Simulation summary

Nb2Pd3Pt3 (C222, orthorhombic) / PBEsol / formation energy -0.59 eV/atom
TaVMoRu (F-43m, cubic) / HSE06 / formation energy -0.40 eV/atom